When BeSe (space group F-43m) (in tension along [100], other stresses relaxed) is calculated with RPBE (remark: past the first instability in r2SCAN), the true stress in tension at 45% strain is 31.8 GPa, the true stress in tension at 47.5% strain is 32.0 GPa, the true stress in tension at 50% strain is 32.1 GPa, the true stress in tension at 52.5% strain is 31.9 GPa, the true stress in tension at 55% strain is 31.6 GPa and the true stress in tension at 57.5% strain is 31.1 GPa.
When RuSi (space group Pm-3m, no. 221) (one-dimensional strain normal to (111), laterally clamped) is calculated with DFT-PBEsol (remark: past the first instability in r2SCAN), the true stress in tension at 9% strain is 23.5 GPa, the true stress in tension at 12% strain is 27.6 GPa, the true stress in tension at 15% strain is 30.5 GPa, the true stress in tension at 18% strain is 32.4 GPa, the true stress in tension at 21% strain is 33.6 GPa and the true stress in tension at 24% strain is 34.4 GPa.
When SnO2 (space group P42/mnm, no. 136) (rutile-type structure, uniaxial tension along [100], other stresses relaxed) is calculated with DFT-PBEsol, the true stress in tension at 1% strain is 1.11 GPa, the true stress in tension at 2.5% strain is 2.81 GPa, the true stress in tension at 5% strain is 5.75 GPa, the true stress in tension at 7.5% strain is 8.76 GPa, the true stress in tension at 10% strain is 11.7 GPa and the true stress in tension at 12.5% strain is 14.6 GPa.
We ran DFT-r2SCAN on TaKO3 (space group Pm-3m, no. 221) (cubic perovskite, uniaxial tensile stress along [110], all other stress components zero) (remark: run without spin, though a magnetic state lies lower at the highest stress; past the first instability in r2SCAN) and found that its true stress in tension at 15% strain is 38.8 GPa, its true stress in tension at 17.5% strain is 43.7 GPa, its true stress in tension at 20% strain is 48.1 GPa, its true stress in tension at 22.5% strain is 51.8 GPa, its true stress in tension at 25% strain is 55.0 GPa and its true stress in tension at 27.5% strain is 57.7 GPa.
We ran DFT-r2SCAN on ordered B-for-Ga substitution (1 per 8 Ga sites) in GaN (space group P63mc, no. 186) (wurtzite, charge-neutral Ga7BN8 supercell, space group P3m1, uniaxial tension along [0001], other stress components relaxed) and found that its true stress in tension at 8.4% strain is 25.5 GPa, its true stress in tension at 8.8% strain is 24.2 GPa and its true stress in tension at 10% strain is 20.6 GPa.
We ran RPBE on GeTe (space group R3m, no. 160) (polar rhombohedral structure, uniaxial tension along [10-11], other stresses relaxed) and found that its true stress in tension at 12.5% strain is 0.78 GPa.
We ran RPBE on an ordered alloy with Ge on 1 of 16 Ru sites in Ru (space group P63/mmc) (neutral Ru15Ge cell of symmetry P-6m2, in tension along [0001], other stresses relaxed) and found that its true stress in tension at 12.5% strain is 29.4 GPa, its true stress in tension at 13.8% strain is 28.7 GPa and its true stress in tension at 15% strain is 28.0 GPa.
When an ordered alloy with Sn on 1 of 16 Ge sites in Ge (space group Fd-3m) (neutral Ge15Sn cell of symmetry R3m, in tension along [111], other stresses relaxed) is calculated with RPBE, the true stress in tension at 15% strain is 10.0 GPa, the true stress in tension at 16.2% strain is 10.1 GPa, the true stress in tension at 17.5% strain is 10.0 GPa and the true stress in tension at 20% strain is 9.20 GPa.